Calculated properties

the first intermediate in the aqueous cleavage of the Si-O bond of Si(C(CH3)3)(OH)2-OSiH3 (a cluster model of a low-k film or a silane's monolayer) by H3PO4, 3 further explicit waters, etchant at 1 mol/L, associative path; at this point: adduct / ωB97M-V/SMD//B3LYP-D4 / Wiberg bond index of the Si–O bond to the leaving group 0.71 / IAO partial charge of the central Si 1.74 e / IAO atomic charge on the departing O atom -1.00 e